## HfIr6Si4 in P-6m2, neutral Hf-on-Ir antisite (11-fold site), 33-atom cell, from the pure elements
PBEsol results
formation enthalpy: 0.22 eV

## ScNbGe in I4/mmm, neutral Ge-on-Sc antisite, 30-atom cell, from the pure elements
r2SCAN results
formation enthalpy: 2.69 eV

## Sr2Ir3PtGa4 in P-4m2, neutral Pt interstitial, 30-atom cell, from the pure elements
HSE06 results
remark: doubtful: it includes the strain energy of another functional's geometry
formation enthalpy: 1.29 eV

## orthorhombic ordered In$_{0.5}$Ga$_{0.5}$BP$_2$ in Amm2, orthorhombic, neutral native Ga interstitial, 32-atom host supercell, chemical potentials taken from the elemental phases
OFR2 results
remark: doubtful: it includes the strain energy of another functional's geometry
formation enthalpy: 3.01 eV

## monoclinic Mo$_2$WNbSe$_8$ in Cm, monoclinic, neutral interstitial H, 24-atom host supercell, chemical potentials taken from the elemental phases
PET-OMat-S (machine-learned potential) results
remark: doubtful: it includes the strain energy of another functional's geometry
formation enthalpy: 0.45 eV

## trigonal AgAuF$_6$ in P312, trigonal, neutral F vacancy, 24-atom host supercell, chemical potentials taken from the elemental phases
PBEsol results
formation enthalpy: 1.65 eV

## PbSnSe2 in P-1, neutral Pb vacancy, 32-atom cell, from the pure elements
AM05 results
remark: doubtful: it includes the strain energy of another functional's geometry
formation enthalpy: 1.19 eV

## Rb3K2AgSb2 in R-3m, neutral Rb vacancy (next to 6 K, 2 Rb and 6 Sb), 32-atom cell, from the pure elements
LDA results
formation enthalpy: 1.33 eV

## orthorhombic Sc$_4$Sb$_3$Se in Cmmm, orthorhombic, neutral native Sc interstitial, 32-atom host supercell, chemical potentials taken from the elemental phases
r²SCAN+SOC results
remark: doubtful: it includes the strain energy of another functional's geometry
formation enthalpy: 2.87 eV

## cubic TaAlPb$_2$O$_6$ in Fm-3m, cubic, neutral native O interstitial, 30-atom host supercell, chemical potentials taken from the elemental phases
r²SCAN+rVV10 results
formation enthalpy: 1.98 eV

## cubic PdFr$_2$H$_6$ in Fm-3m, cubic, neutral H vacancy, 36-atom host supercell, chemical potentials taken from the elemental phases
HSE06 results
formation enthalpy: 0.85 eV

## tetragonal NaKS in P4/nmm, tetragonal, neutral antisite K on the Na sublattice, 24-atom host supercell, chemical potentials taken from the elemental phases
AM05 results
remark: doubtful: it includes the strain energy of another functional's geometry
formation enthalpy: 0.45 eV

## tetragonal In$_{12}$La$_3$Mg in P4/mmm, tetragonal, neutral antisite Mg on the In sublattice (site 2 of 5), 32-atom host supercell, chemical potentials taken from the elemental phases
HSE06 results
remark: doubtful: it includes the strain energy of another functional's geometry
formation enthalpy: -0.10 eV

## trigonal AlIn$_3$N$_3$P in P3m1, trigonal, neutral native N interstitial, 32-atom host supercell, chemical potentials taken from the elemental phases
LDA results
remark: doubtful: it includes the strain energy of another functional's geometry
formation enthalpy: 0.51 eV

## tetragonal NiLaGeN in P4/nmm, tetragonal, neutral antisite Ni on the Ge sublattice, 32-atom host supercell, chemical potentials taken from the elemental phases
SevenNet-l3i5 (machine-learned potential) results
formation enthalpy: 1.61 eV

## hexagonal Al$_3$TiZr$_2$ in P6$_3$/mmc, hexagonal, neutral antisite Zr on the Ti sublattice, 36-atom host supercell, chemical potentials taken from the elemental phases
SevenNet-l3i5 (machine-learned potential) results
formation enthalpy: 0.18 eV

## orthorhombic Cu$_5$Pd$_6$Ge in Immm, orthorhombic, neutral Cu vacancy (next to 8 Pd), 24-atom host supercell, chemical potentials taken from the elemental phases
PET-OMat-S (machine-learned potential) results
formation enthalpy: 0.74 eV

## rhombohedral Ga$_7$P$_3$As$_4$ in R3m, rhombohedral, neutral Ga vacancy (site 5 of 7), 42-atom host supercell, chemical potentials taken from the elemental phases
PET-OMat-S (machine-learned potential) results
formation enthalpy: 3.99 eV

## rhombohedral Bi$_2$AuK$_2$Rb$_3$ in R-3m, rhombohedral, neutral Au vacancy, 32-atom host supercell, chemical potentials taken from the elemental phases
MACE-MPA-0 (machine-learned potential) results
formation enthalpy: 1.05 eV

## trigonal ZnC in P-3m1, trigonal, neutral Zn vacancy, C-rich environment, 36 atoms per supercell
HSE06+D3(BJ) results
remark: doubtful: it includes the strain energy of another functional's geometry
formation enthalpy: 1.14 eV

## tetragonal Pd$_9$MnSc$_2$ in P4/mmm, tetragonal, neutral antisite Mn on the Pd sublattice (site 1 of 4), 24-atom host supercell, chemical potentials taken from the elemental phases
HSE06 results
remark: doubtful: it includes the strain energy of another functional's geometry
formation enthalpy: -0.72 eV

## WPd6Zn in P4/mmm, neutral Zn vacancy, 32-atom cell, from the pure elements
r²SCAN+D3(BJ)-ATM results
formation enthalpy: 2.23 eV

## monoclinic Ga$_2$Mg$_3$GeO$_8$ in Cm, monoclinic, neutral O vacancy (site 8 of 8), 28-atom host supercell, chemical potentials taken from the elemental phases
SevenNet-0 (machine-learned potential) results
formation enthalpy: 5.70 eV

## Ti2MoAu in Fm-3m, neutral Au-on-Ti antisite, 32-atom cell, from the pure elements
PBEsol results
formation enthalpy: 1.04 eV